Computed values

When orthorhombic SnPbSi2O8 (Cmm2) is calculated with DFT (PBEsol), the hole mass (harmonic mean over directions) is 1.613 m_e, the shear modulus (Hill average) is 107.3 GPa, the Young's modulus (Hill average) is 274.7 GPa, the Poisson's ratio (Hill average) is 0.280 and the longitudinal speed of sound in a polycrystal is 7.148 km/s.
We ran HISS on LaPt4Al3 (R-3m) and found that its computed band gap is 0.0 eV.
When Rh2Cu3 (R-3m) (+1% biaxial strain in the (0001) plane) is calculated with HSE06 hybrid DFT, the density of states within about 0.2 eV of the Fermi level is 0.579 states/eV per atom, the energy relative to the unstrained cell is 2.643 meV/atom and the mean in-plane stress, positive in tension is 3.262 GPa.
When γ-Si3N4 (Fd-3m) (+1.8% shear strain between [001] and [110]) is calculated with HSE06 hybrid DFT, the computed band gap is 4.6 eV. As measured, unstrained Si3N4 (γ, spinel, Fd-3m) has a band gap of 5.05 eV (direct).
We ran DFT (PBEsol) on tetragonal MgCdHgSe3 (P-4m2) and found that its hole mass (harmonic mean over directions) is 0.174 m_e, its shear modulus (Hill average) is 14.78 GPa, its Young's modulus (Hill average) is 40.36 GPa, its elastic constant C11 is 75.93 GPa and its elastic constant C12 is 31.74 GPa.
We ran r2SCAN meta-GGA on trigonal CdHgZn2Te4 (P3m1) and found that its mean electron effective mass is 0.07 electron masses.
When orthorhombic NbAu5 (Cmmm) (-2.4% uniaxial strain along [001]) is calculated with HSE06 hybrid DFT (remark: without LO-TO splitting), the highest zone-center phonon frequency is 169 cm⁻¹.
When triclinic Be2SiGeP3Sb (P1) is calculated with r2SCANh, the computed band gap is 1.1 eV.
We ran PET-OMat-S (machine-learned potential) on tetragonal Ni2RhAl (P4/mmm) (remark: without LO-TO splitting) and found that its highest zone-center phonon frequency is 327 cm⁻¹.
We ran sX-LDA on tetragonal HfPt2Ni (P4/mmm) and found that its density of states within about 0.4 eV of the Fermi level is 0.328 states/eV per atom.
When tetragonal SrAl2S4 (I422) is calculated with GW (G₀W₀@HSE06), the computed band gap is 5.7 eV.
When orthorhombic BaRh2GeP (Fmm2) is calculated with r2SCAN meta-GGA, the density of states within about 0.4 eV of the Fermi level is 0.433 states/eV per atom.
When orthorhombic HfNbW2C4 (Cmmm) is calculated with TM, the volume is 11 Å³ per atom.
When cubic ZrPtPdZn (F-43m) is calculated with SevenNet-0 (machine-learned potential), the elastic constant C11 is 119.1 GPa, the elastic constant C12 is 156.8 GPa and the elastic constant C44 is -44.81 GPa.
We ran DFT (PBEsol) on orthorhombic Sc3Ti2GaCo6 (Immm) and found that its formation energy is -0.4 eV per atom.
We ran HSE06+D3(BJ) on rhombohedral AlGaSnI6 (R3) (+1% uniaxial strain along [1-100], other dimensions held) and found that its lowest optical phonon at the zone centre (negative if imaginary) is 25.00 cm⁻¹.
We ran r2SCAN meta-GGA on trigonal Li2SnSTe2 (P3m1) and found that its formation energy is -0.6 eV per atom.
We ran RS-DDH on trigonal HfP2O6F2 (P-3m1) and found that its computed band gap is 8.9 eV.
We ran DFT (PBEsol) on tetragonal Zr2VC3 (I4/mmm) and found that its lowest optical phonon at the zone centre (negative if imaginary) is 168.1 cm⁻¹.
When rhombohedral Cs3Au3P2 (R-3m) (+0.75% uniaxial strain along [11-20]) is calculated with DFT-LDA, the computed smallest direct gap is 1.107 eV.
We ran DFT (PBEsol) on cubic CaZrZnGa (F-43m) and found that its elastic Debye temperature is 325.2 K.
When tetragonal SrZn2P (I-4m2) is calculated with PET-OMat-S (machine-learned potential), the lowest optical phonon at the zone centre (negative if imaginary) is 84.91 cm⁻¹.
When tetragonal Fe2Mn5CoAl4 (I4mm) is calculated with r2SCAN+rVV10, the net magnetic moment is 1.9 μB per atom.
When orthorhombic ScInTe3 (Cmc2_1) is calculated with r2SCAN+D3(BJ), the lattice constant a is 4.282 Å, the lattice constant b is 21.84 Å, the lattice constant c is 7.062 Å, the density is 5.458 g/cm³ and the mean distance to the nearest neighbour is 2.804 Å.